LDA predicts that Y2TaNbN4O2 in #5 has a hole eff. mass (directional harmonic avg.) of 1.642 m₀.
PBEsol predicts that silicon carbide in #156 has a threshold energy for strong absorption (10 per micrometer) of 4.465 eV, a power reflection coefficient at 589 nm of 23.00 %, a RI at 589 nm of 2.843, an extinction coefficient at 589 nm of 0.000, a RI at 193 nm of 4.040 and an extinction coefficient at 193 nm of 2.082. In the lab, SiC (wurtzite, P63mc) shows a refractive index of 2.648 (at 589.5 nm).
r²SCAN predicts that the SrMgSn (010) surface in #62 (9.7 Å slab) has a ⟨d_NN⟩ of 3.032 angstrom, a vertical distance between the film's topmost and bottommost nuclei of 7.408 angstrom and a separation of the closest pair of atoms of 2.871 angstrom.
r2SCAN+rVV10 predicts that Fe(Ru) (site 2 of 2) in 6H-barium ruthenate in #194 (site fraction 1/6) has a density of states N(E) averaged over approximately E_F ± 0.4 eV of 0.311 states/eV per atom, a spin polarization near E_F of -18.72 %, a total magnetic moment per cell of 8.006 μB and a maximum local spin moment of 3.778 μB.
HISS predicts that a slab model of the (001) surface of LiCaAs (~8 Å thick) has a calculated energy band gap of 1.34 eV.
MACE-MPA-0 (machine-learned potential) gives Ni(Fe) (12-fold site) in epsilon-Fe5Al8 (site fraction 1/10) a substitutional energy of -0.35 eV.
PET-MAD-S 1.6 (machine-learned potential) predicts that Ra2AsI in R-3m has an elastic constant C44 of 7.20 GPa, a Poisson's ratio (Voigt–Reuss–Hill average) of 0.319, a longitudinal sound velocity v_l (polycrystalline) of 2.312 km s⁻¹, a transverse wave speed c_T in a polycrystalline solid of 1.192 km s⁻¹ and a Debye temperature from elastic constants of 110.0 K.
r²SCAN predicts that LaYSc2Zn2In2 in #115 (remark: doubtful: the cell and its end members may not have kept one structure) has an excess enthalpy over a mechanical mixture of P42/mmc YScZnIn and P42/mmc LaScZnIn of -4.410 meV per atom.
OFR2 gives Ag(Au) (site 2 of 5) in Au14ZnIn in #123 (site fraction 1/28) a density of states N(E) averaged over approximately E_F ± 0.4 eV of 0.320 states/eV per atom.
PBEsol+DMFT gives the Ru2Co3 (001) surface in #71 (12.6 Å slab) a largest screened d-shell local moment in the paramagnetic phase of 0.876 μB, a maximum equal-time d-shell moment of 1.678 μB and a quasiparticle mass enhancement of 2.107.
PBEsol+D3(BJ) predicts that the LaCu2GaSn (100) surface in #129 (10.9 Å slab) has a density of states N(E) averaged over approximately E_F ± 0.2 eV of 0.647 states/eV per atom.
r2SCAN+D3(BJ) predicts that an isolated sheet of HfTaS2Se2 in #8 (1-layer slab) has a cleavage energy of 0.41 J m-2.
PBEsol+D3 predicts that neutral Zn(Cd) (site 2 of 4) in Cd4HgZnTe6 in #8 (supercell of 36 atoms) has a calculated largest gap near E_F of 0.422 eV and a calculated ε(lowest unoccupied) − ε(highest occupied) of 0.422 eV.
r²SCAN gives Al(Ga) in Y3GaO in #63 (site fraction 1/6) a length of lattice vector a of 3.682 angstrom, a lattice parameter b of 12.30 angstrom, a unit-cell edge length c of 9.384 angstrom, a mean dopant–neighbour distance over the 8 closest atoms of 3.087 angstrom and an atomic volume change ΔΩ/Ω_0 of 0.395 %.
HSE06 gives the Fe4NiAl5 (110) surface in #123 (8.1 Å slab) (remark: doubtful: it includes the strain energy of another functional's geometry) an E_surf of 1.07 J m-2.
MACE-MPA-0 (machine-learned potential) predicts that CuAsTe3 in Cmc21 (remark: doubtful: the cell is unstable against strain in DFT) has a G_Hill of 11.18 GPa, a Young's modulus (Voigt–Reuss–Hill average) of 30.96 GPa, a Poisson's ratio (Voigt–Reuss–Hill average) of 0.384, a longitudinal sound velocity v_l (polycrystalline) of 3.151 km s⁻¹, a transverse wave speed c_T in a polycrystalline solid of 1.366 km s⁻¹ and a Debye temperature from elastic constants of 149.7 K.